Co3Fe (No. 221) was studied in HSE06 (remark: doubtful: it includes the strain energy of another functional's geometry), where its ΔH_mix from the Fm-3m end members Fe and Co equals -499.4 meV per atom.